Within RPBE on PBEsol geometries, W_Au at the 1/2⟨110⟩ edge dislocation in gold [Fm-3m, no. 225] (1/2⟨110⟩(111) slip system, dislocation line along ⟨112⟩, one defect every 10.0 Å along the dislocation) (remark: the same calculation in r2SCAN missed its lab check in other metals; only the best place tried, as it's hardly bound or is repelled) is found to have a binding energy to the dislocation (positive if they attract) of 0.03 eV.